Crystal	Space group	System	Functional	Remark	Quadrupole coupling eQVzz/h of ²⁷Al [MHz]	Net spin on the atom (in its Voronoi cell) [electrons]
alpha-Al2O3	R-3c	interstitial Fe, charge -1, spin 1/2, about C1 symmetry, nucleus: Al with 6 O at 1.73 to 2.02 Å, 4.49 Å from the atom with the most spin	PBEsol on HSE06 geometries	this charge is never the stable one	-11.5	-0.002